Simulation summary

crystal	symmetry	system	functional	result
barium gold phosphide (Ba$_{2}$AuP)	R3m	-	SevenNet-0 (machine-learned potential)	volume 39 Å³/atom
Ba2Zn2SiSn	P-6m2	(11-20) surface, 6.7 Å film	DFT-PBEsol	density of states within about 0.2 eV of the Fermi level 0.672 states/eV per atom
intermetallic Pd$_{7}$Al$_{3}$	C2/m	-	DFT-PBEsol	elastic Debye temperature 356.3 K
IrGe4	P3121	Bi substituting for Ir, 1 in 6	DFT (r2SCAN)	lattice constant a 6.320 Å; lattice constant c 7.975 Å; mean distance from the doped site to its 8 nearest neighbours 2.988 Å; change in volume per atom 4.893 %